Simulation summary

| formula | space group | theory | mean electron effective mass [m_e] |
|---|---|---|---|
| tetragonal InNbO₄ | P-4m2, #115 | DFT (PBE) | 0.71 |
| monoclinic In₃GaS₄ | Pm, #6 | r2SCAN+D3(BJ) | 0.21 |